First-principles data

formula & space group & functional & VB spin splitting [meV] & spin-splitting parameter α of the valence band [eV Å] & CB spin splitting [meV] & conduction-band spin-splitting coefficient α [eV Å] \\
\hline
monoclinic CsCuPo & C2/m, monoclinic & r2SCAN with spin–orbit coupling & 0.00 & 0.00 & 0.00 & 0.00 \\
BiF6K & P42/mcm & r2SCAN with spin–orbit coupling & 0.00 & 0.00 & 0.00 & 0.00 \\
BiRhO3 & Pnma & r2SCAN with spin–orbit coupling & 0.00 & 0.00 & 0.00 & 0.00 \\
Rb2NaBAs2 & C2/m & r2SCAN with spin–orbit coupling & 0.00 & 0.00 & 0.00 & 0.00 \\
trigonal K$_{3}$Be$_{2}$PaO$_{6}$ & P-3m1, trigonal & r2SCAN with spin–orbit coupling & 0.00 & 0.00 & 0.00 & 0.00 \\
LiBiMgO4 & Imma & r2SCAN with spin–orbit coupling & 0.00 & 0.00 & 0.00 & 0.00 \\
monoclinic Ca$_{2}$CdTeO$_{6}$ & P2$_{1}$/c, monoclinic & r2SCAN with spin–orbit coupling & 0.00 & 0.00 & 0.00 & 0.00 \\
monoclinic RbSrPO$_{4}$ & P2$_{1}$/m, monoclinic & r2SCAN with spin–orbit coupling & 0.00 & 0.00 & 0.00 & 0.00 \\
Mg2B2O5 & P21/c & r2SCAN with spin–orbit coupling & 0.00 & 0.00 & 0.00 & 0.00 \\
BaZr4(PO4)6 & R-3 & r2SCAN with spin–orbit coupling & 0.00 & 0.00 & 0.00 & 0.00 \\
orthorhombic BiCdS$_{2}$Cl & Pnma, orthorhombic & r2SCAN with spin–orbit coupling & 0.00 & 0.00 & 0.00 & 0.00 \\
monoclinic Na$_{4}$V$_{2}$O$_{7}$ & C2/m, monoclinic & r2SCAN with spin–orbit coupling & 0.00 & 0.00 & 0.00 & 0.00 \\